* B4Ir3Pd2Y2 (Fmmm): r²SCAN elastic shear modulus 75.0 GPa, elastic modulus (E) 200 GPa, Poisson ratio (ν) 0.33, volumetric mass density 11 g cm⁻³, bulk modulus (K) 200 GPa, elastic anisotropy (universal index) 0.66
* EuSi2 (I41/amd): r²SCAN elastic shear modulus 49.5 GPa, elastic modulus (E) 119 GPa, Poisson ratio (ν) 0.20, volumetric mass density 5.55 g cm⁻³, bulk modulus (K) 62.5 GPa, elastic anisotropy (universal index) 0.39; vs lab value: density 5.5 g/cm³ (tetragonal, theoretical density)